- BaInAs (P4/nmm), (110)-oriented surface: r²SCAN+rVV10 E_vac − EF 3.72 eV
- KCuZrSe3 (Cmcm): r²SCAN calculated density 4.90 g/cm³, ΔE vs. competing phases -57 meV atom⁻¹, cohesive energy 4.33 eV atom⁻¹
- Cr4SiSe8 (F-43m): r²SCAN+U maximum local moment m_max 3.03 μ_B, magnetic polarization J 0.00 T, min(E_non-FM) − EFM -7 meV per magnetic atom
- SrRuSi2 (P21/m): r²SCAN calculated density 5.28 g/cm³, ΔE vs. competing phases 18 meV atom⁻¹, cohesive energy 4.97 eV atom⁻¹, density of states at the Fermi level 0.38 per eV per atom